| Compound | System | Functional | Remark | Ga 1s binding energy shift without final-state effects, relative to the Ga average in the defect-free film [eV] | Initial-state gallium 1s core-electron binding energy minus that of the same atom without the defect [eV] |
|---|---|---|---|---|---|
| amorphous Ga-Zn oxide (Ga:Zn = 5:1) | Ga atom (bonded to 4 O; 3.38 Å from the defect) at interstitial H (charge +1; as a hydroxyl; nearest metals Ga at 2.3 Å, Ga at 2.3 Å, Ga at 2.5 Å, Ga at 3.3 Å and Ga at 3.3 Å) | DFT (r2SCAN) | not checked against measurements; a learned potential made the glass; without the cell's charged background, about 0.2 eV higher per unit of positive charge; with the core hole its sign may differ | 0.43 | 0.08 |
| a-InGaZnO (In:Ga:Zn = 1:2:1) | Ga atom (bonded to 4 O; 2.84 Å from the defect) at an O vacancy holding one H (charge +1; as H on metal; the missing O was bonded to 2 Ga and 1 Zn; nearest metals Ga at 1.6 Å, Zn at 2.6 Å, Ga at 2.7 Å, Ga at 2.9 Å and Ga at 3.1 Å) | DFT (r2SCAN) | not checked against measurements; a learned potential made the glass; without the cell's charged background, about 0.2 eV higher per unit of positive charge; with the core hole its sign may differ | 0.27 | 0.20 |